First-principles data

crystal & case & theory & Si-N Wiberg bond order (bond to the leaving group) & intrinsic atomic orbital charge on the central Si [e] & intrinsic atomic orbital charge on the leaving N [e] \\
\hline
eighth transition state in the aqueous cleavage of the Si-N bond of Si(NH2)3-NHSi(OH)3 (a cluster model of silicon nitride) by water (helped by H3PO4) & 3 further explicit waters, etchant at 1 mol/L, associative path; at this point: H transfer & ωB97M-V/SMD//B3LYP-D4 & 0.62 & 1.75 & -1.10 \\